Simulation summary

HSE06 ΔSCF on r2SCAN+rVV10 geometries run on fluorinated MgO(111), with 13.1 bridging F per nm² (remark: its lab check passed, but had no case like this; its calibration, in a metal, may not carry over) finished: Mg 2p3/2 core-level binding energy of an interior atom about 3 Å below the surface (relative to vacuum, calibrated against one experimental peak) = 56.08 eV
r2SCAN ΔSCF on r2SCAN+rVV10 geometries run on α-cristobalite SiO2(101) with 4.9 single silanols per nm², Mg atom (in Cl3HfMgO; bonded to O, and to 4 O of the surface) of the adsorbed product of the step Mg-O-H* + HfCl4 → Mg-O-HfCl3* + HCl (earlier: MgCp2 binds at O-H and loses Cp as CpH, then H2O replaces the grafted group's Cp with OH, releasing CpH), coverage 0.61 per nm² (remark: its lab check passed, but had no case like this; its calibration, in a metal, may not carry over; the product may have lower forms) finished: Mg 2p3/2 BE (vs. E_vac of the adsorbate-free surface, one-point calibration to experiment) = 56.48 eV
PBEsol ΔSCF on r2SCAN+rVV10 geometries run on amorphous Al2O3 bearing 7.2 OH groups per square nanometer, Mg atom (bonded to 2 C, and to 4 O of the surface) of intact adsorbed MgCp2, coverage = 0.90/nm2 (remark: its lab check passed, but had no case like this; one small patch, and a learned potential made the glass; the surface is metastable, as it has a lower form; partly dissociated, with a bond stretched by over 18%; its calibration, in a metal, may not carry over; a bond of the surface opens) finished: Mg 2p3/2 BE (vs. E_vac of the adsorbate-free surface, one-point calibration to experiment) = 55.22 eV